Simulation summary

ordered Cd0.25Hg0.75Te (R3m, No. 160) / HSE06 / theoretical E_g 0.18 eV